Simulation summary

- Y4AsPSe2 (space group P2/m), neutral Y vacancy (next to 1 As, 2 P and 3 Se), 32-atom cell, from the pure elements: rev-vdW-DF2 (remark: doubtful: it includes the strain energy of another functional's geometry) ΔE_f 3.00 eV
- In₂GaP₂As (space group Cm, monoclinic), neutral arsenic-on-indium antisite defect (As_{In}) (next to 1 As and 3 P), 36-atom cell, from the pure elements: SOGGA (remark: doubtful: it includes the strain energy of another functional's geometry) ΔE_f 1.82 eV
- SnGe₆STe₆ (space group Cm, monoclinic), neutral germanium-site vacancy (V_{Ge}) (site 5 of 6), 42-atom cell, from the pure elements: r²SCAN (remark: doubtful) ΔE_f 0.23 eV
- CrPd₅P (space group P4/mmm, tetragonal), neutral phosphorus-on-chromium antisite defect (P_{Cr}), 28-atom cell, from the pure elements: BLYP (remark: doubtful: it includes the strain energy of another functional's geometry) ΔE_f 0.43 eV
- Fe₇Rh (space group Im3̄m, cubic), neutral iron-site vacancy (V_{Fe}) (next to 8 Fe), 32-atom cell, Rh-rich: r²SCAN ΔE_f 1.82 eV
- GdCo₂Si₂ (space group I4/mmm, tetragonal), neutral cobalt-site vacancy (V_{Co}), 40-atom cell, from the pure elements: PBEsol ΔE_f 1.99 eV
- Ba4Mg5La (space group P4/mmm), neutral Ba vacancy (8-fold site), 40-atom cell, from the pure elements: r²SCAN ΔE_f 1.29 eV
- YScAg₄ (space group Cmmm, orthorhombic), neutral silver-site vacancy (V_{Ag}) (next to 5 Ag, 2 Sc and 3 Y), 36-atom cell, from the pure elements: r²SCAN ΔE_f 1.18 eV